We ran r2SCAN+U and HSE06 on Ba1 Co1 O8 S2 (space group P-1, triclinic) and found that its frequency of the strongest IR mode is 1064 cm⁻¹, its absolute infrared intensity of the most intense band is 2037 km/mol, its combined IR intensity of all vibrational modes is 7523 km/mol and its highest infrared-active longitudinal optical mode frequency is 1276 cm⁻¹.

When Ca2ScAlS5 (space group Cmc21) is calculated with DFT-r2SCAN, the frequency of the strongest IR mode is 239 cm⁻¹, the absolute infrared intensity of the most intense band is 779 km/mol, the combined IR intensity of all vibrational modes is 4914 km/mol and the highest infrared-active longitudinal optical mode frequency is 537 cm⁻¹.

When Cd1 K6 Te4 (space group P6_3mc, hexagonal) is calculated with r2SCAN+rVV10 and r2SCAN, the frequency of the strongest IR mode is 111 cm⁻¹, the absolute infrared intensity of the most intense band is 317 km/mol, the combined IR intensity of all vibrational modes is 962 km/mol and the highest infrared-active longitudinal optical mode frequency is 166 cm⁻¹.

We ran r2SCAN and HSE06 on Cu1 O4 Pd1 Zn1 (space group Imma, orthorhombic) and found that its frequency of the strongest IR mode is 538 cm⁻¹, its absolute infrared intensity of the most intense band is 1220 km/mol, its combined IR intensity of all vibrational modes is 3327 km/mol and its highest infrared-active longitudinal optical mode frequency is 660 cm⁻¹.

When Mg4 Mn1 O5 (space group C2/m, monoclinic) is calculated with r2SCAN+U and HSE06, the frequency of the strongest IR mode is 381 cm⁻¹, the absolute infrared intensity of the most intense band is 1364 km/mol, the combined IR intensity of all vibrational modes is 6194 km/mol and the highest infrared-active longitudinal optical mode frequency is 691 cm⁻¹.

When scheelite hafnium germanate is calculated with DFT-r2SCAN, the frequency of the strongest IR mode is 692 cm⁻¹, the absolute infrared intensity of the most intense band is 1492 km/mol, the combined IR intensity of all vibrational modes is 5052 km/mol and the highest infrared-active longitudinal optical mode frequency is 830 cm⁻¹.

When MnH2C6O4S (space group C2/c, monoclinic) is calculated with r2SCAN+rVV10 and HSE06, the frequency of the strongest IR mode is 1555 cm⁻¹, the absolute infrared intensity of the most intense band is 1362 km/mol, the combined IR intensity of all vibrational modes is 5795 km/mol and the highest infrared-active longitudinal optical mode frequency is 3240 cm⁻¹.

When In1 Se3 Si1 (space group C2/m, monoclinic) is calculated with r2SCAN+rVV10 and r2SCAN, the frequency of the strongest IR mode is 315 cm⁻¹, the absolute infrared intensity of the most intense band is 433 km/mol, the combined IR intensity of all vibrational modes is 1339 km/mol and the highest infrared-active longitudinal optical mode frequency is 463 cm⁻¹.

We ran DFT-r2SCAN on Ag3 Sc3 Se8 Ti1 (space group R-3m, rhombohedral) and found that its frequency of the strongest IR mode is 176 cm⁻¹, its absolute infrared intensity of the most intense band is 2993 km/mol, its combined IR intensity of all vibrational modes is 8449 km/mol and its highest infrared-active longitudinal optical mode frequency is 288 cm⁻¹.

When In1 Mg2 N4 P1 (space group Pmn2_1, orthorhombic) is calculated with DFT-r2SCAN, the frequency of the strongest IR mode is 815 cm⁻¹, the absolute infrared intensity of the most intense band is 1596 km/mol, the combined IR intensity of all vibrational modes is 7945 km/mol and the highest infrared-active longitudinal optical mode frequency is 980 cm⁻¹.

When Ag1 F6 Pd1 (space group P-1, triclinic) is calculated with r2SCAN and HSE06, the frequency of the strongest IR mode is 559 cm⁻¹, the absolute infrared intensity of the most intense band is 628 km/mol, the combined IR intensity of all vibrational modes is 2020 km/mol and the highest infrared-active longitudinal optical mode frequency is 647 cm⁻¹.

We ran DFT-r2SCAN on BeGeAsP (space group Cc) and found that its frequency of the strongest IR mode is 589 cm⁻¹, its absolute infrared intensity of the most intense band is 190 km/mol, its combined IR intensity of all vibrational modes is 789 km/mol and its highest infrared-active longitudinal optical mode frequency is 600 cm⁻¹.

We ran r2SCAN+rVV10 and r2SCAN on PrIn2Cl5 (space group Pnma) and found that its frequency of the strongest IR mode is 83 cm⁻¹, its absolute infrared intensity of the most intense band is 216 km/mol, its combined IR intensity of all vibrational modes is 1772 km/mol and its highest infrared-active longitudinal optical mode frequency is 252 cm⁻¹.

When gamma-selenious anhydride (space group Pmc2_1, orthorhombic) is calculated with r2SCAN+rVV10 and r2SCAN, the frequency of the strongest IR mode is 509 cm⁻¹, the absolute infrared intensity of the most intense band is 363 km/mol, the combined IR intensity of all vibrational modes is 2162 km/mol and the highest infrared-active longitudinal optical mode frequency is 958 cm⁻¹.

When discandium trisulfide (space group R-3, rhombohedral) is calculated with DFT-r2SCAN, the frequency of the strongest IR mode is 245 cm⁻¹, the absolute infrared intensity of the most intense band is 1426 km/mol, the combined IR intensity of all vibrational modes is 4275 km/mol and the highest infrared-active longitudinal optical mode frequency is 407 cm⁻¹.

We ran r2SCAN+U and HSE06 on Fe1 O6 Ru1 Sr1 (space group P312, trigonal) and found that its frequency of the strongest IR mode is 459 cm⁻¹, its absolute infrared intensity of the most intense band is 8205 km/mol, its combined IR intensity of all vibrational modes is 11359 km/mol and its highest infrared-active longitudinal optical mode frequency is 689 cm⁻¹.

We ran DFT-r2SCAN on Al3 In1 P4 (space group P-43m, cubic) and found that its frequency of the strongest IR mode is 426 cm⁻¹, its absolute infrared intensity of the most intense band is 3276 km/mol, its combined IR intensity of all vibrational modes is 3876 km/mol and its highest infrared-active longitudinal optical mode frequency is 474 cm⁻¹.

We ran r2SCAN+rVV10 and r2SCAN on In1 Sb1 Se3 (space group Pnma, orthorhombic) and found that its frequency of the strongest IR mode is 86 cm⁻¹, its absolute infrared intensity of the most intense band is 393 km/mol, its combined IR intensity of all vibrational modes is 1674 km/mol and its highest infrared-active longitudinal optical mode frequency is 223 cm⁻¹.

We ran r2SCAN+U and HSE06 on Fe1 O4 V2 (space group I4_1/a, tetragonal) and found that its frequency of the strongest IR mode is 425 cm⁻¹, its absolute infrared intensity of the most intense band is 2102 km/mol, its combined IR intensity of all vibrational modes is 6037 km/mol and its highest infrared-active longitudinal optical mode frequency is 705 cm⁻¹.

When europium(II) thiocyanate (space group C2/c, monoclinic) is calculated with r2SCAN and HSE06, the frequency of the strongest IR mode is 2074 cm⁻¹, the absolute infrared intensity of the most intense band is 1486 km/mol, the combined IR intensity of all vibrational modes is 2892 km/mol and the highest infrared-active longitudinal optical mode frequency is 2107 cm⁻¹.

We ran r2SCAN+rVV10 and r2SCAN on SrBr2·6H2O (space group P321, trigonal) and found that its frequency of the strongest IR mode is 3524 cm⁻¹, its absolute infrared intensity of the most intense band is 5646 km/mol, its combined IR intensity of all vibrational modes is 16882 km/mol and its highest infrared-active longitudinal optical mode frequency is 3666 cm⁻¹.

We ran r2SCAN+U and HSE06 on Cr1 Mo1 O6 Ti1 (space group P4_2nm, tetragonal) and found that its frequency of the strongest IR mode is 237 cm⁻¹, its absolute infrared intensity of the most intense band is 5019 km/mol, its combined IR intensity of all vibrational modes is 17188 km/mol and its highest infrared-active longitudinal optical mode frequency is 809 cm⁻¹.

When Tl3VS4 (space group I-43m) is calculated with r2SCAN+rVV10 and r2SCAN, the frequency of the strongest IR mode is 472 cm⁻¹, the absolute infrared intensity of the most intense band is 1173 km/mol, the combined IR intensity of all vibrational modes is 2192 km/mol and the highest infrared-active longitudinal optical mode frequency is 486 cm⁻¹.

When Ga1 In1 Mg1 Se4 (space group I-4, tetragonal) is calculated with r2SCAN+rVV10 and r2SCAN, the frequency of the strongest IR mode is 273 cm⁻¹, the absolute infrared intensity of the most intense band is 511 km/mol, the combined IR intensity of all vibrational modes is 1523 km/mol and the highest infrared-active longitudinal optical mode frequency is 312 cm⁻¹.

When Cu1 Ni1 O12 V4 (space group C2, monoclinic) is calculated with r2SCAN+U and HSE06, the frequency of the strongest IR mode is 667 cm⁻¹, the absolute infrared intensity of the most intense band is 8965 km/mol, the combined IR intensity of all vibrational modes is 20996 km/mol and the highest infrared-active longitudinal optical mode frequency is 1041 cm⁻¹.

We ran DFT-r2SCAN on Ho(CH3ON)2(HCO2)3 (space group C2, monoclinic) and found that its frequency of the strongest IR mode is 1708 cm⁻¹, its absolute infrared intensity of the most intense band is 1696 km/mol, its combined IR intensity of all vibrational modes is 13858 km/mol and its highest infrared-active longitudinal optical mode frequency is 3560 cm⁻¹.

We ran r2SCAN+U and HSE06 on Cr2SiO4 (space group Fddd) and found that its frequency of the strongest IR mode is 906 cm⁻¹, its absolute infrared intensity of the most intense band is 1026 km/mol, its combined IR intensity of all vibrational modes is 4881 km/mol and its highest infrared-active longitudinal optical mode frequency is 1022 cm⁻¹.

We ran DFT-r2SCAN on Ca4 O19 P6 (space group P-1, triclinic) and found that its frequency of the strongest IR mode is 920 cm⁻¹, its absolute infrared intensity of the most intense band is 1894 km/mol, its combined IR intensity of all vibrational modes is 20314 km/mol and its highest infrared-active longitudinal optical mode frequency is 1331 cm⁻¹.

When hieratite (KSF) is calculated with DFT-r2SCAN, the frequency of the strongest IR mode is 732 cm⁻¹, the absolute infrared intensity of the most intense band is 1516 km/mol, the combined IR intensity of all vibrational modes is 2099 km/mol and the highest infrared-active longitudinal optical mode frequency is 807 cm⁻¹.

When NaClO2·3H2O (space group P-1, triclinic) is calculated with r2SCAN+rVV10 and r2SCAN, the frequency of the strongest IR mode is 3333 cm⁻¹, the absolute infrared intensity of the most intense band is 1557 km/mol, the combined IR intensity of all vibrational modes is 9335 km/mol and the highest infrared-active longitudinal optical mode frequency is 3641 cm⁻¹.

We ran DFT-r2SCAN on strontium cyanate (space group R3c, rhombohedral) and found that its frequency of the strongest IR mode is 1506 cm⁻¹, its absolute infrared intensity of the most intense band is 993 km/mol, its combined IR intensity of all vibrational modes is 4994 km/mol and its highest infrared-active longitudinal optical mode frequency is 1601 cm⁻¹.

When Ca1 Cu2 O2 (space group I4_1/amd, tetragonal) is calculated with DFT-r2SCAN, the frequency of the strongest IR mode is 613 cm⁻¹, the absolute infrared intensity of the most intense band is 647 km/mol, the combined IR intensity of all vibrational modes is 2193 km/mol and the highest infrared-active longitudinal optical mode frequency is 686 cm⁻¹.